Computed values

Calculations on the model's 5 Al atoms bonded to six O in the amorphous Al2O3 in a stack of Mo/a-Al<sub>2</sub>O<sub>3</sub>/Mo junction with (110)-oriented electrodes with PBEsol on r²SCAN geometries (remark: atoms' shifts narrowly missed their lab check; one small model of the interface; the stack has a lower, rebuilt form; the shift's zero is unsure by a few tenths of an eV; the frozen core made Al's shifts 12% off in test molecules) yield an avg. initial-state Al 2p BE shift vs. the mean BE in a-Al<sub>2</sub>O<sub>3</sub>, 3–5.5 Å from the metal of 0.02 eV, an Al 2p ΔBE (initial state, min) vs. the a-Al<sub>2</sub>O<sub>3</sub> average at 3–5.5 Å from the metal of -0.31 eV and a maximum Al 2p initial-state CLS with respect to the average line position 3–5.5 Å from the metal in a-Al<sub>2</sub>O<sub>3</sub> of 0.46 eV.